r²SCAN+rVV10 predicts that NiBSb2 (space group C2/m, No. 12) (non-spin-polarized) has a density of 7.18 g/cm³, a cohesive energy of 4.27 eV/atom and a states at Fermi level of 0.404 per eV per atom.
r²SCAN gives Sr2VO4F (space group Pbca, No. 61) a net magnetic moment of 0.0 μB per atom.
r²SCAN gives TiAu6 intermetallic (space group C2/m, No. 12) a volume of 17 Å³ per atom.
PBEsol+DMFT at 600 K with a fixed double counting, paramagnetic predicts that Mn3C (manganese carbide) (space group Pnma, No. 62) has a paramagnet's gap by DMFT of 0.0 eV, a mass enhancement by DMFT of 3.48, an electronic heat capacity coefficient γ by DMFT, per formula unit of 46.7 mJ/(mol K²), a largest instantaneous local moment along one axis by DMFT of 2.69 μB and a lasting local moment by DMFT of 1.84 μB.
r²SCAN gives CsMgH3 (cesium magnesium hydride) (space group R-3m, No. 166) a formation energy of -0.3 eV per atom.
r²SCAN+rVV10 predicts that Al2HfSe5 (space group P3m1) has a volume of 24 Å³ per atom.
r²SCAN+U gives MgNi2Mn3O8 (magnesium nickel manganese oxide) (space group P2/m, No. 10) a largest atomic moment of 4.18 μB, a magnetisation of 0.08 T and a lead of parallel spins over the best other order of -45.9 meV per magnetic atom.
PBEsol gives ScCoNiSn intermetallic (space group F-43m, No. 216) a shear modulus of 64 GPa and a Young's modulus of 166 GPa.